According to r²SCAN+rVV10, a surface O atom (bonded to 2 Al, and to Al of the adsorbate; accepting an H bond from O; level with the adsorbate-free surface's top heavy atom) beside the adsorbed product of the step O-AlMe2* + O3 → O-AlMe(CH2-OOOH)* (earlier: AlMe3 monomer binds at O-H and loses Me as CH4) on hydroxylated α-Al2O3(0001), with 15.3 bridging OH per nm² (coverage 0.73 per nm²) (remark: the product may have lower forms) has a shortest bond length O-Al of 1.80 Å, a longest bond length O-Al of 1.88 Å, a bond length O-Al (to the adsorbate) of 1.79 Å and a hydrogen-bond length from H to its acceptor (accepted from O) of 2.22 Å.